First-principles data

With HSE06, we obtain for B on Si's site next to a vacancy of N in Si2N2O (Cmc21) (remark: B_Si–v_N(+2) can rearrange into a lower defect; B_Si–v_N can rearrange into a lower defect) a spin magnetic moment in the +2 charge state of 0 μB.

Calculations on aluminum substituting for hafnium in ordered Hf0.5Zr0.5O2 (Cmmm) with r2SCAN with HSE06 band edges yield a luminescence band width at 300 K for capture of an electron by the defect with charge 0 of 0.73 eV.